Calculated properties

Task: estimate the r²SCAN result for monoclinic Am5As2O10Cl (space group C2/m).
Answer: E_form -2.7 eV/atom

Q: What does r2SCAN+U give for trigonal NaLiUI6 (space group P-31c)?
A: The E_form is -1.2 eV/atom.